Formula	System	Method	Remark	Reaction energy of the ligand's uptake [eV]
ZrO2(-111) (monoclinic, fluorinated surface, 18.0 F/nm²)	reaction Zr* + F* + CH3COOH(g) → Zr(CH3COO)* + HF(g) at a top Zr atom (originally bonded to 6 F; already out on the surface, 6.4 Å from its lattice site), restructured surface, 1.33 nm² supercell	r2SCAN+rVV10	not checked against measurements; the surface has many rebuilt forms, and lower ones may exist; the surface is metastable, as it has a lower form	-0.55